Experimentally, CaSc2O4 (Pnma) has a density of 3.89 g/cm³. With r2SCAN, we obtain for CaSc2O4 in Pnma a theoretical density of 3.92 g/cc, a formation energy ΔEcp relative to the most competing phases of -17 meV atom⁻¹ and a cohesive energy per atom of 6.76 eV per atom.
Calculations on rhombohedral Mg2MnSnO6 in No. 146 with r2SCAN yield a theoretical density of 5.07 g/cc, a formation energy ΔEcp relative to the most competing phases of 35 meV atom⁻¹ and a cohesive energy per atom of 5.06 eV per atom.
With r2SCAN, we obtain for Y10Sn3Te3 in P-62m a theoretical density of 6.05 g/cc, a formation energy ΔEcp relative to the most competing phases of 36 meV atom⁻¹, a cohesive energy per atom of 4.60 eV per atom and a DOS(EF) of 0.54 per eV per atom.
Measurements on BeSe (F-43m) find a cohesive energy of 725 kJ/mol (heats of formation). Measurements on BeSe (sphalerite, F-43m) find a density of 4.315 g/cm³. With r2SCAN, we obtain for wurtzite beryllium selenide a theoretical density of 4.24 g/cc, a formation energy ΔEcp relative to the most competing phases of 7 meV atom⁻¹ and a cohesive energy per atom of 4.09 eV per atom.
With r²SCAN+rVV10, we obtain for TbNiIn2 in Cmcm a theoretical density of 9.15 g/cc, a formation energy ΔEcp relative to the most competing phases of -17 meV atom⁻¹ and a DOS(EF) of 0.43 per eV per atom.
Calculations on monoclinic Cd3Ni3Sb4O16 in No. 14 with r²SCAN+U yield a theoretical density of 6.65 g/cc and a formation energy ΔEcp relative to the most competing phases of 175 meV atom⁻¹.
Calculations on orthorhombic Ti5Ir in No. 65 with r²SCAN+D4 yield a theoretical density of 7.41 g/cc, a formation energy ΔEcp relative to the most competing phases of 56 meV atom⁻¹ and a DOS(EF) of 0.84 per eV per atom.
With r²SCAN+rVV10, we obtain for monoclinic Tl2Ag2GeTe4 in No. 13 a theoretical density of 7.51 g/cc, a formation energy ΔEcp relative to the most competing phases of 141 meV atom⁻¹, a cohesive energy per atom of 2.85 eV per atom and a DOS(EF) of 0.26 per eV per atom.
Experimentally, HfSi2 (Cmcm) has a density of 8.04 g/cm³. Calculations on C49 HfSi2 in Cmcm with r2SCAN yield a theoretical density of 8.02 g/cc, a formation energy ΔEcp relative to the most competing phases of 12 meV atom⁻¹, a cohesive energy per atom of 5.82 eV per atom and a DOS(EF) of 0.21 per eV per atom.
As measured, Ni2Zn3Ge (Fd-3m) has a density of 7.96 g/cm³ (Ni2SiZn3 type, X-ray density, X-ray diffraction). With r2SCAN, we obtain for Ni2Zn3Ge in Fd-3m a theoretical density of 8.25 g/cc, a formation energy ΔEcp relative to the most competing phases of 13 meV atom⁻¹, a cohesive energy per atom of 3.14 eV per atom and a DOS(EF) of 0.32 per eV per atom.
Calculations on tetragonal LiSrTaF8 in No. 82 (no spin) with r²SCAN+U yield a theoretical density of 4.87 g/cc.
With r2SCAN, we obtain for cubic NaAuBi in No. 216 a theoretical density of 9.23 g/cc, a formation energy ΔEcp relative to the most competing phases of 19 meV atom⁻¹, a cohesive energy per atom of 2.56 eV per atom and a DOS(EF) of 0.45 per eV per atom.
Calculations on Ra3ZnO4 in R-3c with r2SCAN yield a theoretical density of 8.24 g/cc, a formation energy ΔEcp relative to the most competing phases of 15 meV atom⁻¹ and a cohesive energy per atom of 4.50 eV per atom.
With r2SCAN, we obtain for cubic Y3ScO6 in No. 206 a theoretical density of 4.79 g/cc, a formation energy ΔEcp relative to the most competing phases of 29 meV atom⁻¹ and a cohesive energy per atom of 7.19 eV per atom.
Calculations on rhombohedral MgCrTi(PO4)3 in No. 161 with r²SCAN+U yield a theoretical density of 3.17 g/cc and a formation energy ΔEcp relative to the most competing phases of 4 meV atom⁻¹.
Calculations on Ca2Zn7Ga in P-4m2 with r2SCAN yield a theoretical density of 5.43 g/cc, a formation energy ΔEcp relative to the most competing phases of 33 meV atom⁻¹, a cohesive energy per atom of 2.02 eV per atom and a DOS(EF) of 0.39 per eV per atom.
In the lab, Mg2As2O7 (C2/m) shows a density of 4.004 g/cm³ (thortveitite type, X-ray density). Calculations on thortveitite-type Mg2As2O7 in C2/m with r2SCAN yield a theoretical density of 3.97 g/cc, a formation energy ΔEcp relative to the most competing phases of -3 meV atom⁻¹ and a cohesive energy per atom of 4.69 eV per atom.
With r²SCAN+rVV10, we obtain for tetragonal AgIn3As2Te2 in No. 115 a theoretical density of 5.80 g/cc, a formation energy ΔEcp relative to the most competing phases of 10 meV atom⁻¹, a cohesive energy per atom of 3.11 eV per atom and a DOS(EF) of 0.00 per eV per atom.
With r2SCAN, we obtain for La2Pd15Ag2 in R-3m a theoretical density of 10.53 g/cc, a formation energy ΔEcp relative to the most competing phases of 15 meV atom⁻¹, a cohesive energy per atom of 4.33 eV per atom and a DOS(EF) of 0.99 per eV per atom.
With r2SCAN, we obtain for triclinic nickel(II) metavanadate a theoretical density of 4.42 g/cc, a formation energy ΔEcp relative to the most competing phases of -4 meV atom⁻¹ and a cohesive energy per atom of 5.69 eV per atom.
With LDA, we obtain for rhombohedral Ho4BS3 in No. 166 a theoretical density of 8.38 g/cc, a formation energy ΔEcp relative to the most competing phases of 123 meV atom⁻¹ and a DOS(EF) of 0.67 per eV per atom.
Calculations on Y3Te3S in I4132 with r2SCAN yield a theoretical density of 5.40 g/cc, a formation energy ΔEcp relative to the most competing phases of 59 meV atom⁻¹, a cohesive energy per atom of 4.97 eV per atom and a DOS(EF) of 0.40 per eV per atom.
Calculations on tetragonal AgBS2 in No. 122 with r2SCAN yield a theoretical density of 4.70 g/cc, a formation energy ΔEcp relative to the most competing phases of 44 meV atom⁻¹ and a cohesive energy per atom of 4.07 eV per atom.
Calculations on rhombohedral PdBr in No. 166 with optB86b-vdW yield a theoretical density of 7.04 g/cc, a formation energy ΔEcp relative to the most competing phases of 32 meV atom⁻¹ and a DOS(EF) of 0.45 per eV per atom.